DFT results

We ran HSE06 with spin–orbit coupling on the GaAsSb (Sb content 87.5%)/InAs heterojunction grown on InAs(001) and found that its conduction band lineup (InAs measured from GaAs0.125Sb0.875) is -0.731 eV, its valence band lineup (GaAs0.125Sb0.875 measured from InAs) is 0.543 eV, its calculated band gap Eg of GaAs0.125Sb0.875 is 0.487 eV and its calculated band gap Eg of InAs is 0.300 eV.